Sn3Si4C3 (P1, triclinic)
functional: r2SCAN+SOC
D(E) averaged from about 0.4 eV below to about 0.4 eV above EF: 0.179 states/eV per atom

double perovskite Ca2FeReO6
functional: DFT (PBEsol)
remark: doubtful
D(E) averaged from about 0.4 eV below to about 0.4 eV above EF: 0.363 states/eV per atom
spin polarisation in the vicinity of the Fermi level: -81.54 %

Y3IrO7 (C222_1, orthorhombic)
functional: DFT (r2SCAN)
remark: not the ground state
D(E) averaged from about 0.4 eV below to about 0.4 eV above EF: 0.183 states/eV per atom
spin polarisation in the vicinity of the Fermi level: -69.78 %
largest atomic spin magnetic moment: 1.231 μ_B

HfWN2 (P-6)
functional: BLYP
D(E) averaged from about 0.4 eV below to about 0.4 eV above EF: 0.171 states/eV per atom

SrLaO4 (C2/m, monoclinic)
functional: M11-L
D(E) averaged from about 0.4 eV below to about 0.4 eV above EF: 0.927 states/eV per atom

ZrTiAs2Te2 (Imm2), neutral Te-on-Ti antisite, 30-atom cell
functional: r2SCAN+SOC
D(E) averaged from about 0.4 eV below to about 0.4 eV above EF: 0.281 states/eV per atom

Zr3AlC2 MAX phase, Sn substituting for Al, site fraction 1/6
functional: DFT (PBEsol)
D(E) averaged from about 0.4 eV below to about 0.4 eV above EF: 0.291 states/eV per atom

Ag3In4Sn (P3m1)
functional: DFT (PBEsol)
remark: doubtful
D(E) averaged from about 0.4 eV below to about 0.4 eV above EF: 0.367 states/eV per atom

Ta3Mo3CN3 (P4mm, tetragonal), vanadium substituting for Mo (next to 2 N), site fraction 1/12
functional: HISS
D(E) averaged from about 0.4 eV below to about 0.4 eV above EF: 0.289 states/eV per atom

RhCu2In (P4/mmm, tetragonal), Ag substituting for Rh, site fraction 1/8
functional: DFT (r2SCAN)
D(E) averaged from about 0.4 eV below to about 0.4 eV above EF: 0.282 states/eV per atom

LaPt3B (P4mm), Au substituting for Pt (9-fold site), 5.56% Au
functional: r2SCAN+SOC
D(E) averaged from about 0.4 eV below to about 0.4 eV above EF: 0.266 states/eV per atom

Cr2Ti3NbN6 (P3m1), Mo substituting for Nb, 1 in 4
functional: r2SCAN+rVV10
D(E) averaged from about 0.4 eV below to about 0.4 eV above EF: 0.295 states/eV per atom
spin polarisation in the vicinity of the Fermi level: -11.89 %
net spin magnetisation per cell: 21.29 μ_B
largest atomic spin magnetic moment: 2.485 μ_B

Sn3TeSe3 (P2_1/m, monoclinic)
functional: DFT (r2SCAN)
D(E) averaged from about 0.4 eV below to about 0.4 eV above EF: 0.349 states/eV per atom

TiPdTe4 (P-3m1)
functional: rVV10
D(E) averaged from about 0.4 eV below to about 0.4 eV above EF: 0.701 states/eV per atom

WSi7C8 (Pm), B substituting for C (site 2 of 8), 1 in 16
functional: DFT (r2SCAN)
D(E) averaged from about 0.4 eV below to about 0.4 eV above EF: 0.165 states/eV per atom

La3Bi2Te (Immm, orthorhombic), neutral Bi-on-Te antisite defect, calculated in a cell of 30 atoms
functional: DFT (r2SCAN)
D(E) averaged from about 0.4 eV below to about 0.4 eV above EF: 0.377 states/eV per atom

FeCo2Ga (Fm-3m, cubic)
functional: optB86b-vdW
D(E) averaged from about 0.4 eV below to about 0.4 eV above EF: 0.532 states/eV per atom
spin polarisation in the vicinity of the Fermi level: -18.56 %
largest atomic spin magnetic moment: 2.714 μ_B

Nb4N5 (I4/m, tetragonal), Hf substituting for Nb, site fraction 1/16
functional: mBEEF
D(E) averaged from about 0.4 eV below to about 0.4 eV above EF: 0.206 states/eV per atom

Sc3Ru2Cu (P4/mmm, tetragonal), Ni substituting for Ru, 12.5% Ni-doped
functional: DFT (r2SCAN)
D(E) averaged from about 0.4 eV below to about 0.4 eV above EF: 0.519 states/eV per atom

Ag3VF8 (C222)
functional: DFT (PBEsol)
D(E) averaged from about 0.4 eV below to about 0.4 eV above EF: 0.519 states/eV per atom

Zr4Ag3Pd5Sn4 (P-43m)
functional: rVV10
D(E) averaged from about 0.4 eV below to about 0.4 eV above EF: 0.362 states/eV per atom

SrCu2AsSb (P4/nmm), Sn substituting for Sb, 1 in 8
functional: DFT (PBEsol)
D(E) averaged from about 0.4 eV below to about 0.4 eV above EF: 0.341 states/eV per atom

Y5Sn3 (P63/mcm), Lu substituting for Y (15-fold site), 1 in 20
functional: HSEsol
D(E) averaged from about 0.4 eV below to about 0.4 eV above EF: 0.460 states/eV per atom

YGaAl2 (P4/mmm, tetragonal), Si substituting for Al, site fraction 1/16
functional: DFT-LDA
D(E) averaged from about 0.4 eV below to about 0.4 eV above EF: 0.356 states/eV per atom